DFT results

r2SCAN gives hexagonal Rh3Co7 (P-6m2) a lattice constant a of 2.590 Å and a lattice constant c of 20.45 Å.

rVV10 gives an Au substitutional on Ta (AuTa) in rhombohedral TaS2 (R-3m) (substitution level 1/8) a lattice constant a of 3.451 Å, a lattice constant c of 35.85 Å, a mean distance from the doped site to its 6 nearest neighbours of 2.636 Å and a change in volume per atom of 2.037 %.

PBEsol gives Al (I4/mmm) (remark: doubtful: the k-mesh, or the interpolation on it, may be too coarse) a lattice constant a of 2.812 Å, a lattice constant c of 4.106 Å, a mean distance to the nearest neighbour of 2.812 Å and a shortest distance between two atoms of 2.812 Å.

r2SCAN gives Au substituting for Sn in kesterite Cu2ZnSnSe4 (I-4) (1 in 5) a lattice constant a of 5.676 Å, a lattice constant c of 11.37 Å, a mean distance from the doped site to its 4 nearest neighbours of 2.552 Å and a change in volume per atom of -0.878 %.